Calculated properties

Formula; Symmetry; System; Method; Near-Fermi-level density of states (DOS, window half-width ≈ 0.2 eV) [states/eV per atom]; Average in-plane normal stress (+ tensile, − compressive) [GPa]
TiCoSi; #189; (112̄0) in-plane biaxial strain of -2.4%; GGA-PBE; 0.816; -8.729